Si0.5Ge0.5(100) surface with each dimer's Si bearing OH and its Ge bearing H, on alternate sides of the dimer row, reaction Ge-H* + MoO2Cl2 → Ge-MoO2Cl* + HCl, 1.22 nm² cell, gas at 10 Pa / transition-state theory on optB88-vdW//r2SCAN+rVV10 (remark: r2SCAN+rVV10 missed its lab check on sticking probabilities; a lower path may exist; a lower, reacted state exists; one random arrangement of the alloy; with estimated vibrations) / log10 of the rate constant from the adsorbed state in s⁻¹ at 250 °C: 3.3
a-Al2O3 (7.2 OH/nm²), reaction GaCl3 → GaCl2* + Cl* at a full inhibitor layer of aniline (bound by aniline + OH* → C6H6N* + H2O; 4.5 per nm²), 1.11 nm² cell, gas at 10 Pa / transition-state theory on r2SCAN+rVV10 (remark: not checked against measurements; one patch of a glass that a learned potential made; the slab has a lower form; with estimated vibrations) / lg(A/s⁻¹) for the forward reaction of the adsorbed reactant, T = 250 °C: 13.9 / log10 of the rate constant from the adsorbed state in s⁻¹ at 250 °C: 2.6
clean (110) facet of W, reaction MoO2(acac)2 → MoO(acac)2* + O* (MoO2(acac)2 = bis(acetylacetonato)dioxomolybdenum) at a full inhibitor layer of butanethiol (bound by BuSH → C4H9S* + ½ H2; 6.1 per nm²), less one molecule per cell,, 1.48 nm² cell, gas at 10 Pa / transition-state theory on rev-vdW-DF2//r2SCAN+rVV10 (remark: not checked against measurements; from a constrained structure, not a true saddle; the inhibitors move aside, over an unknown barrier; the product can fall back, so it assumes a further step that takes 1 s; the reference layer relaxed to a lower form; the top may be a constrained point on the way into the layer; with estimated vibrations) / log10 of net reaction events per site per second at 150 °C, disregarding competing reactions: -39.0 / log10 of net reaction events per site per second at 250 °C, disregarding competing reactions: -35.3 / log10 of net reaction events per site per second at 350 °C, disregarding competing reactions: -32.7
clean (0001) facet of Ru, reaction Ta(NtBu)(NMe2)3 → Ta(NtBu)(NMe2)2* + NMe2* (Ta(NtBu)(NMe2)3 = (tert-butylimido)tris(dimethylamido)tantalum) at a full inhibitor layer of (dimethylamino)trimethylsilane (bound by SiMe3(NMe2) → SiC5H14N* + ½ H2; 1.9 per nm²), 1.57 nm² cell, gas at 10 Pa / transition-state theory on optB88-vdW//r2SCAN+rVV10 (remark: not checked against measurements; from a constrained structure, not a true saddle; the inhibitors move aside, over an unknown barrier; with estimated vibrations) / log10 of the rate constant from the adsorbed state in s⁻¹ at 250 °C: -12.0